r2SCAN gives the (210) face of Mg2(BO3)F (space group Pnma) (terminated by O2F over O, from the bulk band edges) an ionization energy of 6.45 eV. r²SCAN+U gives the (101) face of ZnNi9O10 (zinc nickel oxide) (space group P-1) (terminated by 2 O (out of Ni2O2) over 2 Ni (out of Ni2O2), Ni2O2 and ZnNiO2, from the bulk band edges) an ionization energy of 7.37 eV.